At the BEEF-vdW against the same structure relaxed again level, strontium dioxide (SrO2) (I4/mmm, no. 139) (compare: structure) shows a ΔE(BEEF-vdW) vs. the trial's reported lower-lying structure of 35 meV/atom. At the r2SCAN+U+rVV10 level, NiCoSnO5 (P-1) shows a total magnetic moment per atom of 0.00 μB per atom. At the r2SCAN meta-GGA level, Li4TeO5 (I4/m) shows a shear modulus of 57 GPa and a Young's modulus of 134 GPa. At the G0W0@HSE06 level, Zr2TiMo4Se14 (P312, no. 149) (start: HSE06) shows a minimum direct G0W0 band gap (HSE06 starting point) of 0.74 eV and a minimum direct gap minus fundamental gap (G0W0 on HSE06) of 0.03 eV. At the r2SCAN+U level, Ni2HfO5 (Pbam, no. 55) shows a crystallographic density Dx of 7.99 g/cm^3 and a ΔE vs. competing phases of 82 meV/atom. At the r2SCAN meta-GGA level, Th2IrS (Cmcm) shows an E_f of -1.53 eV/atom. According to DFT (PBEsol), CrTiN2 (R-3m, no. 166) has a V/N of 8.8 Å³ per atom. At the r2SCAN meta-GGA level, Pd10In7 (Cm) shows an E_f of -0.55 eV/atom.